Al6AsSb5 (space group Cm), neutral As-on-Sb antisite (site 5 of 5), 48-atom cell, from the pure elements / r²SCAN+D4 / formation energy -0.55 eV
Nb5Se4 (space group No. 87), substitutional tungsten on the niobium site (WNb) (12-fold site), 1 in 15 / r2SCAN meta-GGA (remark: doubtful: the average over energy may be far from the value at the Fermi level itself, and can even change the other way) / density of states within about 0.4 eV of the Fermi level 0.534 states/eV per atom
MnCaF5 (space group No. 15) / vdW-DF-cx (remark: not the ground state) / largest spin moment on one atom 3.603 μB
In2STe2 (space group Fdd2), neutral Te vacancy, 30-atom cell, from the pure elements / DFT (PBEsol) / formation energy 1.04 eV
Ti2HfSiO8 (space group No. 44), neutral antisite silicon on the titanium sublattice (SiTi) (site 1 of 2), 48-atom cell, from the pure elements / PET-OMat-S (machine-learned potential) (remark: doubtful: the cell's symmetry or starting geometry may have kept it from a lower structure) / formation energy 1.83 eV
NiVP (space group No. 189), neutral antisite vanadium on the phosphorus sublattice (9-fold site), 27-atom cell / DFT-LDA / density of states within about 0.4 eV of the Fermi level 0.999 states/eV per atom
Sn2Au3Sb, (110)-oriented slab, about 13 Å thick (on the ordered crystal's own axes), with In for the outermost Sn / HSE06 hybrid DFT / density of states within about 0.2 eV of the Fermi level 0.306 states/eV per atom
MoSeTe, two-dimensional (2D) nanosheet / r2SCAN meta-GGA / lattice constant a 3.435 Å / lattice constant b 5.932 Å / height between the outermost atoms 3.738 Å
YInSe2 (space group R3m), (11-20) surface, 4.0 Å film / HISS / calculated smallest direct gap 3.066 eV
AlInTi2 (space group No. 123) / HSE06 hybrid DFT / density of states within about 0.4 eV of the Fermi level 0.539 states/eV per atom / shear modulus (Hill average) 75.92 GPa / Young's modulus (Hill average) 186.6 GPa / elastic constant C11 234.9 GPa / elastic constant C12 50.41 GPa / elastic constant C13 68.41 GPa
Bi5Ba2As (space group No. 8) / r2SCAN meta-GGA / volume 36.9 Å³ per atom
Ir3MoTi4(100) surface (space group No. 139), 4.4 Å film / r²SCAN+SOC (remark: doubtful: it includes the strain energy of another functional's geometry) / surface energy 2.32 J/m²
Co2Mo, (001)-oriented slab, about 8 Å thick ({0001} on the underlying hexagonal axes), with Ni for the outermost Co / DFT (PBEsol) / net magnetic moment 0.08 μB per atom
hexagonal Sb2Te / HSE03 (remark: doubtful) / density of states within about 0.4 eV of the Fermi level 0.120 states/eV per atom
AlIn2Sc3N6 (space group No. 10), substitutional lead on the indium site (PbIn), 1 in 4 / HSE06 hybrid DFT / calculated widest gap near the Fermi level 0.271 eV / calculated gap between filled and empty levels 0.000 eV
Al2Ni, (100)-oriented slab, about 13 Å thick ({111} on the underlying cubic axes) / r2SCAN meta-GGA / work function 4.49 eV
BiSn3Sc2 (space group No. 141), neutral scandium self-interstitial (Sc(i)), 24-atom cell / r2SCAN meta-GGA / density of states within about 0.4 eV of the Fermi level 0.475 states/eV per atom
Hf3Sn2S3Se7 (space group P3m1), As substituting for S (site 2 of 3), 1 in 9 / rVV10 / substitution energy 2.62 eV
Ca6Sc2N2BiSb3 (space group No. 5) / optB88-vdW / density of states within about 0.4 eV of the Fermi level 0.080 states/eV per atom
PdNi2Pt3Ca3Ge6 (space group No. 22) / r2SCAN meta-GGA / volume 18.0 Å³ per atom
Rh5Hf4Sc(110) surface (space group No. 123), 4.6 Å film / r2SCAN meta-GGA / mean distance to the nearest neighbour 2.615 Å / distance between the film's outermost nuclei 2.328 Å / shortest distance between two atoms 2.582 Å
In2Au2Sn3 (space group I4mm), Hg substituting for In (12-fold site), 1 in 10 / DFT (PBEsol) / density of states within about 0.4 eV of the Fermi level 0.403 states/eV per atom
ZnFrAs (space group No. 194), neutral interstitial lithium atom (Li(i)), 24-atom cell / r²SCAN+D3(BJ)-ATM / calculated gap between filled and empty levels 0.000 eV
ScAg2Zn (space group P4mm) / r²SCAN+D3(BJ) / density of states within about 0.2 eV of the Fermi level 0.567 states/eV per atom / mean Fermi velocity 4.392 10⁵ m/s